First-principles data

When ZrPtS4 (P2/m, monoclinic) is calculated with r2SCAN, the me* is 0.42 m₀.

We ran SCAN on CsGeCl3 (Pm-3m) (on the lattice of CsGeBr3) and found that its me* is 0.25 m₀.

When ZrCoSb (F-43m, cubic) (lattice fixed to that of ZrCoBi) is calculated with WC, the me* is 1.84 m₀.

When Mg2SnSiO6 (R3, rhombohedral) (+3% axial strain in the [0001] direction) is calculated with LDA, the me* is 0.36 m₀.

We ran PBE on Ca2ZrSnO6 (P4/mmm) and found that its me* is 0.33 m₀.

We ran r2SCAN on Ga7InAs8 (Pm, monoclinic) and found that its me* is 0.05 m₀.

We ran PBE on ZrSi5N8 (Pm, monoclinic) (lattice fixed to that of GeSi5N8) and found that its me* is 1.08 m₀.

When YSc2In2N5 (Amm2, orthorhombic) is calculated with SCAN, the me* is 0.34 m₀.